1. orthorhombic SrGa₂Te₄(010)/rhombohedral Ba₂NF(01-12) junction, coincidence cell 2: r2SCAN+rVV10 work of separation W_sep 0.909 J/m^2, closest atomic contact across the interface 2.38 Å, dipole potential step across the interface 1.55 eV
2. tetragonal NbP(001) on a tetragonal CaMoO₄(001) substrate: r2SCAN+rVV10 with HSE06 band edges (remark: this method failed a lab check: a barrier's change between two metals on one substrate) E_c − E_F at the interface 0.427 eV, E_F − E_v at the interface 4.39 eV
3. P212121 BaSiO3(001) on Fm-3m CaS(100): r2SCAN+rVV10 with HSE06 band edges VBO (BaSiO₃ relative to CaS) -2.16 eV, CBO (BaSiO₃ relative to CaS) 0.907 eV
4. Fm-3m TaC(100) on Fm-3m CaO(100): r2SCAN+rVV10 closest atomic contact across the interface 1.99 Å, dipole potential step across the interface 2.23 eV
5. hexagonal NbAu₂(10-10)/tetragonal Sr₃SiO₅(101) junction: r2SCAN+rVV10 (remark: this method failed a lab check: work of separation) work of separation W_sep 2.16 J/m^2
6. B solute in Cu at 800 K: DFT-r2SCAN grain boundary segregation free energy -1.38 eV, solute segregation energy at the strongest trapping site -1.69 eV, volume change per dissolved impurity atom 10.3 Å³
7. BeTe(110) with a Hf overlayer: DFT-r2SCAN interface energy E_int 0.379 J/m^2
8. body-centered cubic Nb(100)/cubic PbS(100) junction: r2SCAN+rVV10 closest atomic contact across the interface 2.43 Å, dipole potential step across the interface -0.451 eV
9. Nb(110) on HfO2(100) (polar orthorhombic hafnia structure): r2SCAN+rVV10 (remark: this method failed a lab check: a work of adhesion's change between two substrates) work of separation W_sep 2.34 J/m^2, work of adhesion (capped at twice the metal surface energy) 2.34 J/m^2, contact angle 93.3 deg
10. face-centered cubic Pt(111)/cubic MgAl₂O₄(111) junction, coincidence cell 3: r2SCAN+rVV10 closest atomic contact across the interface 2.22 Å, dipole potential step across the interface 3.94 eV
11. Ga₂AsP(001) with a W overlayer: DFT-r2SCAN interface energy E_int 1.95 J/m^2
12. AgHf₂P₃O₁₂ [No. 167]: DFT-r2SCAN shear elastic modulus 50 GPa, Young's modulus E 132 GPa
13. face-centered cubic Au(111)/monoclinic Ba₂Bi₂O₅(100) junction: r2SCAN+rVV10 closest atomic contact across the interface 2.18 Å, dipole potential step across the interface 1.47 eV
14. tetragonal LaOCl(001) with a rhombohedral RbLuSe₂(0001) overlayer: r2SCAN+rVV10 with HSE06 band edges VBO (RbLuSe₂ relative to LaOCl) 4.93 eV, CBO (RbLuSe₂ relative to LaOCl) 1.99 eV
15. cubic GeTe(111) with a hexagonal Al₅C₃N(0001) overlayer, coincidence cell 2: r2SCAN+rVV10 with HSE06 band edges VBO (Al₅C₃N relative to GeTe) -0.434 eV, CBO (Al₅C₃N relative to GeTe) 1.59 eV
16. In₀.₁₂₅Al₀.₅₆₂₅Ga₀.₃₁₂₅N/AlₓGa₁₋ₓN (x = 0.125) heterostructure, strained to GaN (10−10): HSE06 + spin-orbit coupling CBO (Al₀.₁₂₅Ga₀.₈₇₅N relative to In₀.₁₂₅Al₀.₅₆₂₅Ga₀.₃₁₂₅N) -0.0708 eV, theoretical E_g(In₀.₁₂₅Al₀.₅₆₂₅Ga₀.₃₁₂₅N) 3.71 eV, theoretical E_g(Al₀.₁₂₅Ga₀.₈₇₅N) 3.42 eV
17. cubic BaSnO₃(110) with a cubic ScNiSb(110) overlayer: r2SCAN+rVV10 with HSE06 band edges VBO (ScNiSb relative to BaSnO₃) 3.58 eV, CBO (ScNiSb relative to BaSnO₃) 1.36 eV
18. cubic CaSe(100) with a tetragonal AgGaSe₂(110) overlayer: r2SCAN+rVV10 with HSE06 band edges VBO (AgGaSe₂ relative to CaSe) 0.502 eV, CBO (AgGaSe₂ relative to CaSe) -0.955 eV
19. Au(111)/TiO₂(101) (anatase type) stack: r2SCAN+rVV10 (remark: this method failed a lab check: a work of adhesion's change between two substrates) work of separation W_sep 0.580 J/m^2, work of adhesion (capped at twice the metal surface energy) 0.576 J/m^2, contact angle 122 deg [experiment: Au on TiO2: work of adhesion 0.54 J/m² ((110) face, solid metal particles, ultrahigh vacuum, GISAXS particle shape)]
20. cubic GeTe(100)/cubic SrO(100) junction: r2SCAN+rVV10 work of separation W_sep 0.664 J/m^2, closest atomic contact across the interface 1.86 Å, dipole potential step across the interface 2.00 eV
21. trigonal Sb₂Te(0001)/cubic TaN(100) junction: r2SCAN+rVV10 work of separation W_sep 0.875 J/m^2, closest atomic contact across the interface 2.85 Å, work function of Sb₂Te minus that of TaN 1.19 eV
22. Im-3m Li(110) on Pm-3m NdCd(110), fit 3: r2SCAN+rVV10 work of separation W_sep 1.25 J/m^2, closest atomic contact across the interface 2.84 Å, work function of Li minus that of NdCd -0.327 eV
23. cubic Pr₂O₃(100) with an orthorhombic GeSe(001) overlayer: r2SCAN+rVV10 with HSE06 band edges (remark: 4f levels left out) VBO (GeSe relative to Pr₂O₃) 3.38 eV, CBO (GeSe relative to Pr₂O₃) -0.330 eV
24. In3AsP2 [Cc]: DFT-HSE06 minimum vertical separation between the two lowest conduction bands near the CBM (HSE06, up to 5 eV) 0.82 eV
25. cubic KCl(100)/orthorhombic CaSO₄(010) junction: r2SCAN+rVV10 work of separation W_sep 0.200 J/m^2, closest atomic contact across the interface 2.79 Å, dipole potential step across the interface -0.345 eV
26. wurtzite-stannite Cu₂MgSiS₄(010) with a tetragonal CdZnTe₂(100) [zincblende (110)] overlayer: r2SCAN+rVV10 with HSE06 band edges VBO (CdZnTe₂ relative to Cu₂MgSiS₄) 0.762 eV, CBO (CdZnTe₂ relative to Cu₂MgSiS₄) -0.816 eV
27. W(110)/β-YF3-structured YF₃(001) stack: r2SCAN+rVV10 interface spacing 2.07 Å
28. P4/nmm CaHBr(001) on I-42d CuInS2(110): r2SCAN+rVV10 with HSE06 band edges VBO (CaHBr relative to CuInS₂) -1.99 eV, CBO (CaHBr relative to CuInS₂) 1.97 eV
29. delafossite PtCoO₂(0001) on a chalcopyrite AgGaTe₂(101) substrate, coincidence cell 2: r2SCAN+rVV10 with HSE06 band edges (remark: this method failed a lab check: a barrier's change between two metals on one substrate) E_c − E_F at the interface 0.848 eV, E_F − E_v at the interface 0.211 eV
30. face-centered cubic Ag(100)/cubic LaP(100) junction, coincidence cell 2: r2SCAN+rVV10 (remark: this method failed a lab check: work of separation) work of separation W_sep 1.35 J/m^2
31. tetragonal CaMoO₄(112) with a monoclinic La₂SiO₅(100) overlayer: r2SCAN+rVV10 with HSE06 band edges VBO (La₂SiO₅ relative to CaMoO₄) 0.362 eV, CBO (La₂SiO₅ relative to CaMoO₄) 1.78 eV
32. tetragonal CuInSe₂(110) with a cubic CsF(110) overlayer: r2SCAN+rVV10 with HSE06 band edges VBO (CsF relative to CuInSe₂) -3.40 eV, CBO (CsF relative to CuInSe₂) 3.20 eV